DFT results

When MgFeAlO4 (P4122) is calculated with r2SCAN+U, the shear modulus is 90.2 GPa, the Young's modulus is 233 GPa, the Poisson ratio is 0.29, the density is 4.01 g/cm³, the hydrostatic bulk modulus is 186 GPa and the universal anisotropy index is 0.86. When MnPd14Sn (P4/mmm) is calculated with r²SCAN, the shear modulus is 48.3 GPa, the Young's modulus is 133 GPa, the Poisson ratio is 0.37, the density is 11.4 g/cm³, the hydrostatic bulk modulus is 175 GPa and the universal anisotropy index is 1.8. When V₃Mo₂ (R-3m) is calculated with r²SCAN, the shear modulus is 70.3 GPa, the Young's modulus is 191 GPa, the Poisson ratio is 0.36, the density is 8.11 g/cm³, the hydrostatic bulk modulus is 224 GPa and the universal anisotropy index is 0.89. When Ir₃Ge₇ (Im-3m) is calculated with r²SCAN, the shear modulus is 101 GPa, the Young's modulus is 251 GPa, the Poisson ratio is 0.24, the density is 10.9 g/cm³, the hydrostatic bulk modulus is 163 GPa and the universal anisotropy index is 0.01. We ran r²SCAN on Pd₄CuAu (P4/mmm) and found that its shear modulus is 45.8 GPa, its Young's modulus is 126 GPa, its Poisson ratio is 0.38, its density is 12.8 g/cm³, its hydrostatic bulk modulus is 176 GPa and its universal anisotropy index is 2.0. When Sc₂MgZr₂ (P-3m1) is calculated with r²SCAN, the shear modulus is 34.7 GPa, the Young's modulus is 88.2 GPa, the Poisson ratio is 0.27, the density is 4.10 g/cm³, the hydrostatic bulk modulus is 64.2 GPa and the universal anisotropy index is 0.71. We ran r²SCAN on Mg₆NiPd₅ (Cmmm) and found that its shear modulus is 36.0 GPa, its Young's modulus is 96.8 GPa, its Poisson ratio is 0.34, its density is 6.63 g/cm³, its hydrostatic bulk modulus is 103 GPa and its universal anisotropy index is 3.6. We ran r2SCAN+rVV10 on Mg₂In₂Te₅ (P-3m1) and found that its shear modulus is 14.9 GPa, its Young's modulus is 38.3 GPa, its Poisson ratio is 0.29, its density is 5.24 g/cm³, its hydrostatic bulk modulus is 29.5 GPa and its universal anisotropy index is 0.59. We ran r2SCAN+U on V₅O₁₂ (C2) and found that its shear modulus is 25.9 GPa, its Young's modulus is 65.9 GPa, its Poisson ratio is 0.27, its density is 3.13 g/cm³, its hydrostatic bulk modulus is 47.0 GPa and its universal anisotropy index is 0.82. When Hf₄NiP (P4/mcc) is calculated with r²SCAN, the shear modulus is 68.8 GPa, the Young's modulus is 179 GPa, the Poisson ratio is 0.30, the density is 12.5 g/cm³, the hydrostatic bulk modulus is 147 GPa and the universal anisotropy index is 0.33. When Cu2BeGeTe4 (I-4) is calculated with r2SCAN+rVV10, the shear modulus is 31.3 GPa, the Young's modulus is 79.9 GPa, the Poisson ratio is 0.28, the density is 5.92 g/cm³, the hydrostatic bulk modulus is 59.7 GPa and the universal anisotropy index is 0.61. When LaNiAgSi2 (P4/nmm) is calculated with r²SCAN, the shear modulus is 67.4 GPa, the Young's modulus is 169 GPa, the Poisson ratio is 0.25, the density is 6.76 g/cm³, the hydrostatic bulk modulus is 115 GPa and the universal anisotropy index is 0.22.